{"compound": "intermetallic Fe4Ni3", "space_group": "P-1, no. 2", "method": "r2SCAN+DMFT at 600 K with a fixed double counting", "magnetic ions' share of the states at the poorer edge of the gap by DMFT, taken as 0 if there is no gap or a wide band sets it [%]": 0.00, "mean lasting moment of the Fe atoms by DMFT [μB]": 1.82}
{"compound": "intermetallic Ti3Co5", "space_group": "Im-3m, no. 229", "system": "double counting: fixed, bands: pbesol, kelvin: 600", "method": "PBEsol+DMFT at 600 K with a fixed double counting", "magnetic ions' share of the states at the poorer edge of the gap by DMFT, taken as 0 if there is no gap or a wide band sets it [%]": 0.00}